Crystal	Space group	Functional	Magnetic moment [μ_B/atom]
Mn2Fe5Co	P4mm, tetragonal	MGGAC	2.17